Calculated properties

non-crystalline Ge0.48Te0.47As0.05; r2SCAN with HSE06's shift (remark: a learned potential made the glass); n (λ = 1550 nm) 4.792
amorphous Ge26Se39S35; r2SCAN with HSE06's shift (remark: a learned potential made the glass); n (λ = 1550 nm) 2.253
non-crystalline Te0.35Se0.29Ge0.25As0.11; r2SCAN with HSE06's shift (remark: a learned potential made the glass); n (λ = 1550 nm) 3.495
non-crystalline Se0.4As0.23Si0.19Ge0.18; r2SCAN with HSE06's shift (remark: a learned potential made the glass); n (λ = 1550 nm) 2.932